{"formula": "Sc₂Al₂Ge₂C", "sg": "I4/mmm, No. 139", "xc": "r2SCAN", "field gradient Vzz (C) [×10²¹ V/m²]": -1.47, "field gradient's asymmetry (C)": 0.00}
{"formula": "Ag₉Zn₂Al", "sg": "P4/mmm, No. 123", "xc": "r2SCAN", "states at the Fermi level [per eV per atom]": 0.27}